Computed values

Nb2Al3 (I4/mmm), (001) surface
functional: r²SCAN
surface energy: 1.3 J/m²

HfZn (Pm-3m), (210) surface
functional: r²SCAN
surface energy: 2.1 J/m²

tiemannite (HgSe), (210) facet
functional: r²SCAN+rVV10
remark: perhaps lowered by a distortion
surface energy: 0.3 J/m²

tetragonal LaO₃₂V₈Y₇ (#82), (001) facet
functional: r²SCAN
surface energy: 0.8 J/m²

face-centered cubic Co, (211) facet
functional: r²SCAN
surface energy: 2.7 J/m²
experiment: Co (Fm-3m): mean surface energy 2.282 J/m² (high temperature, near melting point)

tetragonal InNi₂Ti₂ (#136), (110) facet, no spin
functional: r²SCAN
surface energy: 1.9 J/m²

Fe2Co3Ge (P-3m1), (0001) surface
functional: r²SCAN
surface energy: 2.2 J/m²

SrAl2O4 (P21), (001) surface, another cut
functional: r²SCAN
surface energy: 1.4 J/m²

hexagonal CuGeLa₃Se₇ (#173), (101̄1) facet
functional: r²SCAN
surface energy: 0.6 J/m²

Y2Bi2O (C2/m), (40-1) surface
functional: r²SCAN+rVV10
surface energy: 0.8 J/m²

hexagonal Pt₃Tl₂ (#194), (101̄0) facet
functional: r²SCAN
surface energy: 0.9 J/m²

triclinic O₂₄PrSb₇Ti₆ (#1), (113̄) facet
functional: r²SCAN
surface energy: 0.9 J/m²

orthorhombic CaCdSb₂ (#62), (410) facet
functional: r²SCAN+rVV10
surface energy: 0.6 J/m²

κ-BHf₉Mo₄, (101̄0) facet
functional: r²SCAN
surface energy: 2.3 J/m²

monoclinic BeP₂ (#15), (111) facet
functional: r²SCAN
surface energy: 0.9 J/m²

hexagonal InLu₂ (#194), (101̄0) facet
functional: r²SCAN+rVV10
surface energy: 1.4 J/m²

triclinic Nb₈O₄₈Sb₈Ti₇Zr (#1), (111̄) facet
functional: r²SCAN
surface energy: 0.8 J/m²

hexagonal GdMgPt (#189), (112̄0) facet
functional: r²SCAN
surface energy: 1.1 J/m²

Hf8RuTe6 (Pmmn), (012) surface
functional: r²SCAN
surface energy: 0.7 J/m²

tetragonal CaMg₆Y (#123), (001) facet
functional: r²SCAN
surface energy: 0.7 J/m²

orthorhombic Ag₆MgZn₆ (#71), (101) facet
functional: r²SCAN
surface energy: 1.0 J/m²

cubic AcAg (#221), (210) facet
functional: r²SCAN
surface energy: 0.9 J/m²

triclinic As₂₃Cd₁₂Rh (#1), (11̄0) facet
functional: r²SCAN+rVV10
remark: may be polar
surface energy: 0.7 J/m²

tetragonal BNNiY (#129), (110) facet, no spin
functional: r²SCAN+rVV10
surface energy: 1.9 J/m²

cubic Al₁₂Mg₁₆Ti (#217), (100) facet
functional: r²SCAN
surface energy: 0.8 J/m²

CoCu (R-3m), (01-12) surface
functional: r²SCAN
surface energy: 1.9 J/m²

cubic Laves phase Al₂Ca, (111) facet
functional: r²SCAN
surface energy: 1.0 J/m²

orthorhombic Ag₂GeTe₄Tl₂ (#72), (100) facet
functional: r²SCAN
surface energy: 0.2 J/m²

tetragonal AlW₂ (#139), (110) facet
functional: r²SCAN
surface energy: 2.2 J/m²

triclinic Li₂MnO₈W₂ (#2), (12̄1) facet
functional: r²SCAN+U
surface energy: 0.7 J/m²

La3Si (Pnma), (111) surface
functional: r²SCAN
surface energy: 0.8 J/m²

tetragonal ZnZr₃ (#139), (101) facet
functional: PBEsol
surface energy: 1.9 J/m²